First-principles data

PBEsol predicts that Mg3In2Ga3 in C2/m, No. 12 has a density of states within about 0.4 eV of the Fermi level of 0.388 states/eV per atom.